Simulation summary

one-shot HSE06 on r²SCAN+rVV10 orbitals and geometries run on isolated slab of 6 cation layers cleaved from bulk Fm-3m fluorite CeO₂ parallel to (100), after adsorption of 2 H₂O per 29 Å² on each of the two surfaces (remark: not checked against measurements; sensitive to the arrangement of H; one-shot gaps come out too wide in this compound; the k-mesh can miss a band edge) finished: mean of the top- and bottom-surface EAs = 2.36 eV, calculated bandgap energy (counting any surface states) = 4.53 eV